Sr4IrZn3 (space group Pmm2, No. 25) by r2SCAN → interband ε2 (3 eV) 6.4, interband ε2 (5 eV) 3.1